Simulation summary

Within rev-vdW-DF2, the band of the Si-P stretch of PH2 bonded to Si (mixed with the motion of the slab's own bonds; one mode per cell) at the reacting site after the step PH3(g) → PH2* + H* (at two bonded surface atoms (bare Si and bare Si)) on otherwise H-covered Si(110) (1.3 nm² cell) (remark: not checked against measurements; the product may have lower forms) is found to have an infrared intensity (per cell, field normal to the surface) of 1.6 km/mol. The band of the umbrella of CH3 bonded to Si (2 modes per cell) at the reacting site after the step O-H* + SiMe3Cl → O-SiMe2Cl* + CH4 on a-SiO₂ (4.1 OH/nm²) (in-plane cell area of 1.5 nm²) was studied in PBEsol (remark: not checked against measurements; one small patch, and a learned potential made the glass; the product may have lower forms), where its infrared intensity (per cell, field normal to the surface) equals 28 km/mol.